revTPSS run on In2AlSb3 in Cm, Cm order with 39% unlike pairs (remark: doubtful: it includes the strain energy of another functional's geometry) finished: E − E(Cm order, 44% unlike pairs) = -2.753 meV atom⁻¹
Stillinger-Weber (force field) run on Cd2SSe in Cm finished: E − E(Cm order, 44% unlike pairs) = 0.664 meV atom⁻¹
PBE run on Al2GaN3 in Cm, Cm-type order, 50% pairs of dissimilar atoms finished: E − E(Cm order, 44% unlike pairs) = -2.392 meV atom⁻¹
LDA run on Zn2MgO3 in Cm, Cm-type order, 39% pairs of dissimilar atoms finished: E − E(Cm order, 44% unlike pairs) = 0.622 meV atom⁻¹
PBEsol run on Ga2InSb3 in Cm finished: E − E(Cm order, 44% unlike pairs) = 1.614 meV atom⁻¹
Stillinger-Weber (force field) run on Zn2CdTe3 in Cm, Cm-type order, 39% pairs of dissimilar atoms finished: E − E(Cm order, 44% unlike pairs) = 0.039 meV atom⁻¹
GFN1-xTB (tight binding) run on SnSi2Ge3 in Cm finished: E − E(Cm order, 44% unlike pairs) = 13.24 meV atom⁻¹
PET-OMat-S (machine-learned potential) run on Ga3PAs2 in Cm finished: E − E(Cm order, 44% unlike pairs) = 1.057 meV atom⁻¹
LAK run on AlGaP2 in Cm (remark: doubtful: it includes the strain energy of another functional's geometry) finished: E − E(Cm order, 44% unlike pairs) = 0.373 meV atom⁻¹
PET-OMat-S (machine-learned potential) run on AlGa2As3 in Cm finished: E − E(Cm order, 44% unlike pairs) = -0.209 meV atom⁻¹
PBEsol+D3(BJ) run on AlGaAs2 in Cm, Cm order with 50% unlike pairs (remark: doubtful: it includes the strain energy of another functional's geometry) finished: E − E(Cm order, 44% unlike pairs) = 0.248 meV atom⁻¹